First-principles data

Within rSCAN, neutral B at an interstitial site in Sc4 Si3 (I-43d) (28-atom simulation cell, Si-rich chemical potentials) (remark: doubtful: it includes the strain energy of another functional's geometry) is found to have a defect formation energy of 1.01 eV.
Within rVV10, Y at the Hf position in ordered Hf0.5Zr0.25Ti0.25Se2 (P2/m) (sublattice concentration 1/6) is found to have a DOS within ~0.4 eV of EF of 0.195 states/eV per atom.
A (010) surface slab of C1 N1 (≈11 Å thick, C → Ge substitution at the outermost C sites) was studied in PBEsol+SOC, where its DOS within ~0.2 eV of EF equals 0.184 states/eV per atom.
L12 VIr3 was studied in vdW-DF3-opt1, where its DOS within ~0.4 eV of EF equals 0.692 states/eV per atom.
A (100) surface slab of Mo1 Nb2 Ta1 W2 (about 10 Å thick, orientation given in the ordered crystal's axes, with aluminum in place of the outermost molybdenum) was studied in r²SCAN, where its DOS within ~0.2 eV of EF equals 0.881 states/eV per atom.
Within GGA-PBEsol, the ordered Rb2S0.5Se0.5 (101) surface (P4/mmm) (slab thickness = 4.5 Å) is found to have an E_vac − E_CBM of 1.24 eV.
Within r²SCAN, the α-VIr (100) surface (slab thickness = 8.6 Å) is found to have an E_surf of 3.45 J m-2.
The neutral Ca vacancy (next to 3 Ca, 1 La and 12 Ni) in Ca3 La1 Ni8 (R3m) (cell size N_atoms = 36) was studied in r²SCAN, where its mean outward relaxation of the nearest neighbours around the defect equals -0.046 Å and its largest atomic shift in the host crystal equals 0.669 Å.